GGA-PBEsol run on CoSi2 in Fm-3m, Rh on Si's site (remark: not checked against measurements) finished: formation energy relative to the most stable Rh site in the extreme Co-rich limit, where a native defect has zero formation energy = 1.36 eV, formation energy relative to the most stable Rh site in the extreme Si-rich limit, where a native defect has zero formation energy = 2.64 eV, formation energy relative to the most stable Rh site, at the midpoint of the chemical potential range = 2.00 eV